Task: estimate the PET-OMat-S (machine-learned potential) result for a neutral Ni-site vacancy (7-fold site) in HfNiSi (R3̄m) (relative to the pure elements, supercell of 36 atoms).
Answer: ΔE_f 1.32 eV